First-principles data

| formula | space group | system | theory | result |
|---|---|---|---|---|
| Al2SnO4 | Ama2 | Mg_i defect | the study of a defect (r²SCAN, against HSE06's band edges, with one trapped carrier's self-interaction removed) | defect's formation energy in mid-gap, under the growth that favours it 2.27 eV; interstitial's formation energy in mid-gap, from its element -1.17 eV |
| La3BiO6 | R-3 | - | DFT-r2SCAN | formation energy -3.07 eV per atom |
| InRuO4 | P21/c | - | DFT-r2SCAN | volume 11.7 Å³ per atom |
| CoSc7Cl12 | R-3 | - | r²SCAN+rVV10 | density 2.92 g/cm³; energy above competing phases -44 meV/atom; cohesive energy 4.65 eV/atom |